Simulation summary

Formula, Symmetry, Functional, Density of states within about 0.2 eV of the Fermi level [states/eV per atom], Mean Fermi velocity [10⁵ m/s], Drude plasma energy (mean over directions) [eV], Drude plasma energy (in the basal plane) [eV], Drude plasma energy (along c) [eV], "Resistivity times mean free path, ρλ (mean over directions) [10⁻¹⁶ Ω m²]"
PtRh, P-6m2, mBEEF, 1.868, 3.261, 7.704, 7.768, 7.575, 3.930